First-principles data

We ran r2SCAN+U on In3V2F9 in R-3c and found that its magnetization M is 0.00 μ_B/atom.

When LiAgPuCl6 in P-31c is calculated with r2SCAN+U, the magnetization M is 0.44 μ_B/atom.

When PdCrTiO6 in P4_2nm is calculated with r²SCAN, the magnetization M is 0.00 μ_B/atom.

We ran r2SCAN+rVV10 on GdPo (gadolinium polonide) in P-6m2 and found that its magnetization M is 3.98 μ_B/atom.